According to DFT (r2SCAN), an O atom (bonded to 1 Ga and 2 Zn; 3.28 Å from the defect) at an O vacancy holding one H (charge -1; as H on metal; the missing O was bonded to 1 In and 3 Zn; nearest metals In at 1.6 Å, In at 1.8 Å, Zn at 2.0 Å, Zn at 3.6 Å and In at 3.9 Å) in melt-quenched amorphous InGaZnO$_{4}$ (quench rate 270 K/ps) (remark: such values missed their lab check; a learned potential made the glass; metals trap two of the electrons, and in HSE06 such forms are almost never as stable as charge +1; includes a lasting rearrangement of the glass) has a ¹⁷O C_Q of 4.35 MHz and an EFG asymmetry parameter η of 0.23. At the harmonic transition-state theory on rev-vdW-DF2 level, the reaction AlF3* → AlF2* + F* on Al/Ni-terminated NiAl(110) (remark: this method missed its lab check on barriers; no saddle was found on the path) shows a log10(k$_{1}$/s⁻¹), forward step, T = 200 °C of 6.7, a log10(k$_{1}$/s⁻¹), forward step, T = 300 °C of 8.1, a log10(k$_{1}$/s⁻¹), forward step, T = 400 °C of 9.0, a lg(k$_{rev}$/s⁻¹) at 300 °C, site-normalised, unit coverages of 13.1 and a common logarithm of the reaction probability per molecule striking the surface from the gas at 300 °C of 0.0. At the r2SCAN+rVV10//rev-vdW-DF2 level, HCHO(ads) → CH$_{2}$(ads) + O(ads) on Si-terminated NiSi$_{2}$(111) (remark: not checked against measurements) shows a reaction energy with each species adsorbed separately of 0.13 eV. At the transition-state theory on optB88-vdW//r2SCAN+rVV10 (no better than guessing on published processes) level, the initial uptake of dicarbonyl(methylcyclopentadienyl)(nitrosyl)molybdenum with no inhibitor on bare TiN(100) surface versus an amorphous SiO$_{2}$ surface with 4.1 OH per nm² (p$_{precursor}$ = 10 Pa) (remark: r2SCAN+rVV10 missed its lab check on sticking probabilities; first steps on ideal surfaces, not a film's selectivity; one patch of a glass that a learned potential made; the limits are for a further step that takes 1 s or no time; the slab has a lower form; this approach missed its lab check on selectivity; uptake on TiN(100) may be too high) shows a lower limit of lg(r_TiN(100)/r_SiO$_{2}$) at 150 °C of 0.0 and an upper end of the estimated range of log10 of the TiN(100)-to-SiO$_{2}$ uptake rate ratio at 150 °C of 11.1. At the r2SCAN on r2SCAN+rVV10 geometries level, a surface F atom (bonded to Si; 0.9 Å below the surface's top heavy atom; one of 5 alike) of amorphous Si3N4 with 4.3 F and 4.3 NH per nm² (remark: one small patch, and a learned potential made the glass; the surface is metastable, as it has a lower form) shows a ground-state Bader charge of F of -0.85 e, a F Bader charge (core-hole state, incl. hole charge) of -0.03 e and a range of initial-state F 1s core-level shifts among like atoms (max − min) of 0.55 eV. At the DFT (r2SCAN) level, interstitial B in monoclinic HfO2 [P21/c] (charge +1, atom: O with 1 B at 1.41 Å and 3 Hf at 2.15 to 2.30 Å, 1.4 Å from the defect) shows a ground-state Bader charge of O of -1.51 e and a Bader charge difference Δq of O (defective minus pristine crystal) of -0.22 e. At the binary-encounter-Bethe (BEB) theory on Hartree-Fock orbitals with an ωB97M-V threshold level, gaseous AlHCl2 (name: dichlorohydridoaluminium) (remark: not checked against measurements) shows a total cross section for ionization by electron impact at 100 eV of 8.84 Å², a total cross section for ionization by electron impact at 200 eV of 6.71 Å², a total cross section for ionization by electron impact at 500 eV of 3.79 Å² and a total cross section for ionization by electron impact at 1000 eV of 2.26 Å². According to DD-PBE0 + transition-state theory with r2SCAN prefactors, interstitial H in amorphous In-Ga oxide (In:Ga = 1:2) (180-atom sample no. 8) (remark: a learned potential made the glass; the activation energy is too high, to judge by measurements) has a log10 diffusion coefficient (cm²/s) of the defect with charge +1 at T = 100 °C of -23.9, a log10 diffusion coefficient (cm²/s) of the defect with charge +1 at T = 200 °C of -19.0, a log10 diffusion coefficient (cm²/s) of the defect with charge +1 at T = 300 °C of -15.8 and a log10 diffusion coefficient (cm²/s) of the defect with charge +1 at T = 400 °C of -13.6.